Calculations on tetragonal ScCr<sub>2</sub> [I4<sub>1</sub>22, No. 98] with DFT (r2SCAN) yield a largest atomic moment of 3.13 μB, a magnetisation of 0.00 T, a size of the spin polarisation at Fermi level of 0.0 % and a lead of parallel spins over the best other order of -370 meV per magnetic atom.

With r2SCAN+rVV10, we obtain for trigonal Hg<sub>3</sub>CrSe<sub>2</sub>F<sub>6</sub> [P-3m1, No. 164] a largest atomic moment of 1.61 μB, a magnetisation of 0.11 T and a lead of parallel spins over the best other order of 0.0 meV per magnetic atom.

Calculations on Mn4GeS8 [F222] with DFT (r2SCAN) yield a largest atomic moment of 3.44 μB, a magnetisation of 0.00 T and a lead of parallel spins over the best other order of -54 meV per magnetic atom.

With DFT (r2SCAN), we obtain for cryolite-type Na3CuF6 [P21/c] (remark: the magnetic order is undecided) a largest atomic moment of 1.22 μB, a magnetisation of 0.20 T and a lead of parallel spins over the best other order of 0.0 meV per magnetic atom.

Calculations on TlOs(PO4)2 [P-3] with hybrid DFT (HSE06) yield a largest atomic moment of 1.40 μB, a magnetisation of 0.00 T and a lead of parallel spins over the best other order of -17 meV per magnetic atom.

With DFT (r2SCAN), we obtain for rhombohedral Mn<sub>2</sub>Co<sub>2</sub>Zn [R-3m, No. 166] a largest atomic moment of 3.53 μB, a magnetisation of 1.90 T, a size of the spin polarisation at Fermi level of 26 % and a lead of parallel spins over the best other order of 10.5 meV per magnetic atom.

With DFT (r2SCAN), we obtain for orthorhombic MnCo<sub>2</sub>B [Pnma, No. 62] a largest atomic moment of 3.04 μB, a magnetisation of 1.76 T, a size of the spin polarisation at Fermi level of 42 % and a lead of parallel spins over the best other order of 115 meV per magnetic atom.

Calculations on marcasite-type sodium hyperoxide with hybrid DFT (HSE06) yield a largest atomic moment of 0.30 μB, a magnetisation of 0.00 T and a lead of parallel spins over the best other order of -6 meV per magnetic atom.

With r2SCAN+rVV10, we obtain for tetragonal Li<sub>2</sub>MnZnP<sub>2</sub> [P4/nmm, No. 129] a largest atomic moment of 3.79 μB, a magnetisation of 0.00 T and a lead of parallel spins over the best other order of -570 meV per magnetic atom.

Calculations on orthorhombic EuMgPd [Pnma, No. 62] with DFT (PBE) yield a largest atomic moment of 6.75 μB, a magnetisation of 1.15 T, a size of the spin polarisation at Fermi level of 43 % and a lead of parallel spins over the best other order of 2 meV per magnetic atom.

Calculations on orthorhombic Fe<sub>8</sub>AlGe<sub>3</sub> [Pmm2, No. 25] with DFT (r2SCAN) yield a largest atomic moment of 2.82 μB, a magnetisation of 1.51 T, a size of the spin polarisation at Fermi level of 45 % and a lead of parallel spins over the best other order of 33 meV per magnetic atom.

Calculations on rhombohedral Mn<sub>3</sub>Cr<sub>4</sub>O<sub>12</sub> [R3c, No. 161] with r2SCAN+U yield a largest atomic moment of 2.87 μB, a magnetisation of 1.30 T and a lead of parallel spins over the best other order of 5.9 meV per magnetic atom.

With r2SCAN+U, we obtain for perovskite potassium vanadium trifluoride [Pm-3m, No. 221] a largest atomic moment of 2.26 μB, a magnetisation of 0.00 T and a lead of parallel spins over the best other order of -36 meV per magnetic atom.

Calculations on monoclinic Ba<sub>2</sub>CuCrO<sub>6</sub> [P2, No. 3] with r2SCAN+U yield a largest atomic moment of 0.46 μB, a magnetisation of 0.00 T and a lead of parallel spins over the best other order of -30 meV per magnetic atom.

Calculations on monoclinic Li<sub>2</sub>MnCrO<sub>4</sub> [C2/m, No. 12] with r2SCAN+U yield a largest atomic moment of 3.35 μB, a magnetisation of 0.00 T and a lead of parallel spins over the best other order of -37 meV per magnetic atom.

With r2SCAN+rVV10, we obtain for orthorhombic WOF<sub>3</sub> [Immm, No. 71] a largest atomic moment of 0.28 μB, a magnetisation of 0.12 T, a size of the spin polarisation at Fermi level of 65 % and a lead of parallel spins over the best other order of 8 meV per magnetic atom.

With r2SCAN+rVV10, we obtain for rhombohedral GaCr<sub>2</sub>VO<sub>6</sub> [R3, No. 146] a largest atomic moment of 2.37 μB, a magnetisation of 0.24 T and a lead of parallel spins over the best other order of -32 meV per magnetic atom.

Calculations on rhombohedral FeTiN<sub>2</sub> [R-3m, No. 166] with r2SCAN+rVV10 yield a largest atomic moment of 3.49 μB, a magnetisation of 0.00 T, a size of the spin polarisation at Fermi level of 0.0 % and a lead of parallel spins over the best other order of -39 meV per magnetic atom.

Calculations on orthorhombic ReP<sub>2</sub>O<sub>7</sub> [Pnnm, No. 58] with DFT (r2SCAN) yield a largest atomic moment of 1.41 μB, a magnetisation of 0.00 T and a lead of parallel spins over the best other order of -47 meV per magnetic atom.

Calculations on tetragonal Li<sub>5</sub>La<sub>2</sub>Ni<sub>2</sub>N<sub>4</sub> [I4/mmm, No. 139] with DFT (PBE) yield a largest atomic moment of 0.37 μB, a magnetisation of 0.06 T, a size of the spin polarisation at Fermi level of 100 % and a lead of parallel spins over the best other order of 2 meV per magnetic atom.

Calculations on tetragonal Mn<sub>8</sub>Zn<sub>5</sub>Al<sub>3</sub> [I4/mmm, No. 139] with DFT (r2SCAN) yield a largest atomic moment of 3.61 μB, a magnetisation of 1.46 T, a size of the spin polarisation at Fermi level of 41 % and a lead of parallel spins over the best other order of 25 meV per magnetic atom.

Calculations on monoclinic Ba<sub>2</sub>FeO<sub>4</sub> [P2<sub>1</sub>/c, No. 14] with DFT (r2SCAN) yield a largest atomic moment of 2.79 μB, a magnetisation of 0.00 T and a lead of parallel spins over the best other order of -9 meV per magnetic atom.

Calculations on monoclinic LaEu<sub>2</sub>NbO<sub>6</sub> [P2<sub>1</sub>/c, No. 14] with DFT (r2SCAN) yield a largest atomic moment of 6.62 μB, a magnetisation of 0.00 T and a lead of parallel spins over the best other order of -2 meV per magnetic atom.

Calculations on tetragonal Rb<sub>3</sub>Mn<sub>2</sub>F<sub>7</sub> [I4/mmm, No. 139] with r2SCAN+U yield a largest atomic moment of 4.24 μB, a magnetisation of 0.00 T and a lead of parallel spins over the best other order of -24 meV per magnetic atom.

With r2SCAN+U, we obtain for monoclinic Cr<sub>2</sub>OF<sub>5</sub> [C2, No. 5] (remark: the magnetic order is undecided) a largest atomic moment of 2.12 μB, a magnetisation of 0.65 T and a lead of parallel spins over the best other order of -3 meV per magnetic atom.

Calculations on orthorhombic LaCrOSe<sub>2</sub> [Pnma, No. 62] with DFT (PBE) yield a largest atomic moment of 2.41 μB, a magnetisation of 0.36 T and a lead of parallel spins over the best other order of 2 meV per magnetic atom.

Calculations on monoclinic CoFeSe<sub>4</sub> [P2/m, No. 10] with DFT (r2SCAN) yield a largest atomic moment of 1.12 μB, a magnetisation of 0.11 T, a size of the spin polarisation at Fermi level of 100 % and a lead of parallel spins over the best other order of 49 meV per magnetic atom.

With r2SCAN+U, we obtain for PbMnSi2O6 [C2] a largest atomic moment of 4.13 μB, a magnetisation of 0.00 T and a lead of parallel spins over the best other order of -20.3 meV per magnetic atom.

With r2SCAN+rVV10, we obtain for CsMn2Zn2As3 [P4mm] a largest atomic moment of 3.94 μB, a magnetisation of 0.00 T and a lead of parallel spins over the best other order of -416 meV per magnetic atom.

Calculations on triclinic KNi<sub>2</sub>F<sub>8</sub> [P-1, No. 2] with r2SCAN+rVV10 (remark: the magnetic order is undecided) yield a largest atomic moment of 0.82 μB, a magnetisation of 0.08 T and a lead of parallel spins over the best other order of 0.0 meV per magnetic atom.

With DFT (r2SCAN), we obtain for lithiophilite (LMP) a largest atomic moment of 4.20 μB, a magnetisation of 0.00 T and a lead of parallel spins over the best other order of -21 meV per magnetic atom. When it is measured, the ordered moment is 5.2 μB (olivine, for Mn, neutron diffraction).

Calculations on orthorhombic Sr<sub>4</sub>Fe<sub>2</sub>Ti<sub>2</sub>O<sub>11</sub> [Cmmm, No. 65] with r2SCAN+U yield a largest atomic moment of 3.76 μB, a magnetisation of 0.00 T and a lead of parallel spins over the best other order of -125 meV per magnetic atom.